Simulation summary

Compound & Symmetry & Case & Method & Energy of formation [eV] \\
\hline
BiMnO(AsO$_{4}$) & P$\bar{1}$ & neutral O monovacancy (VO), μ_O at the O-rich limit & r2SCAN & 2.5 \\
Cu$_{3}$RuO$_{6}$ & R$\bar{3}$ & neutral O monovacancy (VO), μ_O at the O-rich limit & r2SCAN & 1.5 \\
Hf$_{3}$Zr$_{2}$N$_{4}$ & C2/m & neutral N monovacancy (VN), μ_N at the N-rich limit & r2SCAN & 3.7 \\
BaSrAuSi$_{3}$ & Fmmm & neutral Au monovacancy (VAu), μ_Au at the Au-rich limit & r2SCAN & 2.2 \\
monoclinic InVO4 & C2/m & neutral O vacancy, O-rich & r2SCAN & 4.2 \\
In$_{2}$HfS$_{3}$ & P2$_{1}$/m & neutral In monovacancy (VIn), μ_In at the In-rich limit & r2SCAN+rVV10 & 0.6 \\
LiGe$_{3}$SbTe$_{5}$ & R3m & neutral Ge monovacancy (VGe), μ_Ge at the Ge-rich limit & r2SCAN+rVV10 & 0.2 \\
γ-Fe$_{2}$WO$_{6}$ & - & neutral W monovacancy (VW), μ_W at the W-rich limit & r2SCAN+U & 14.0 \\